Computed values

r2SCAN energies of spin-polarised determinants run on NV⁻ in 3C-SiC with side C and back Sn at (+0.5, +0.5, 0)% strain finished: E_singlet − E_triplet = 0.053 eV